Computed values

Q: What does transition-state theory on rev-vdW-DF2//r2SCAN+rVV10 (no better than guessing on published processes) give for the initial uptake of bis(N,N'-diisopropylacetamidinato)manganese with no inhibitor on bare TiN(100) surface relative to an amorphous Si₃N₄ surface with NH₂ and NH densities of 4.3 and 4.3 nm⁻² (precursor at 10 Pa) (remark: this method missed its lab check on sticking probabilities; first steps on ideal surfaces, not a film's selectivity; one patch of a glass that a learned potential made; the slab has a lower form; this approach missed its lab check on selectivity; uptake on Si3N4 may be too high; uptake on TiN(100) may be too high)?
A: The log₁₀(r(TiN(100))/r(Si₃N₄)), T = 150 °C is 2.9 and the log₁₀(r(TiN(100))/r(Si₃N₄)), T = 250 °C is 2.6.